tin silicide (SnSi$_3$) (P$\bar{3}$m1) by HSE03 → calculated smallest direct gap 0.332 eV
3R-ZrCl2 (R3m), sheet, 2 layers by PBE+D3(BJ) → ionization energy 3.97 eV
Pb2SnO3 (P21/m), neutral Cu interstitial, 24-atom cell by rev-vdW-DF2 (remark: doubtful) → net spin moment of the cell 0.062 μB, largest spin moment on one atom 0.002 μB
PbSnSSe (R3m), (11-20) surface, 8.5 Å film by GGA-PBE → ionization energy 4.53 eV
WMo2 (P-3m1), Nb substituting for W, under +1.2% of biaxial strain in the (0001) plane ({111} on the underlying cubic axes), 11.1% Nb by GGA-PBEsol → density of states within about 0.4 eV of the Fermi level 0.600 states/eV per atom
magnesium zinc oxide (Mg$_5$ZnO$_6$) (C2/m), (100) surface, thickness t = 6.4 Å by GGA-PBE → mean distance to the nearest neighbour 2.115 Å, distance between the film's outermost nuclei 4.376 Å, shortest distance between two atoms 2.096 Å
cadmium chloride (CdCl$_2$), point defect Br$_{Cl}$ in a sheet, 1 of 24 replaced by DFT-LDA → ionization energy 7.99 eV
In$_2$Al$_2$P$_3$As (Pmm2), point defect Cd$_{Al}$ (next to 4 P), 1 of 8 replaced by AM05 (remark: doubtful: it includes the strain energy of another functional's geometry) → substitution energy 1.48 eV
strontium palladium oxide (Sr$_2$PdO$_3$) (Immm), (010) surface, thickness t = 4.0 Å by r²SCAN → electron affinity 2.48 eV
In3P2As (Imm2) by r²SCAN → calculated widest gap near the Fermi level 0.755 eV, calculated gap between filled and empty levels 0.755 eV
intermetallic ThNi (100) (Pnma), thickness t = 20.8 Å by r²SCAN → density of states within about 0.2 eV of the Fermi level 0.889 states/eV per atom
indium aluminum selenide (InAlSe$_3$) (R32) by MACE-MPA-0 (machine-learned potential) → shear modulus (Hill average) 18.62 GPa, Young's modulus (Hill average) 50.74 GPa, elastic constant C11 93.43 GPa, elastic constant C12 58.32 GPa, elastic constant C13 38.41 GPa, elastic constant C33 97.11 GPa